Computed values

## Ti$_2$Pd in contact with β-Ga$_2$O$_3$(010)
r2SCAN results
interface energy: -1.27 J/m²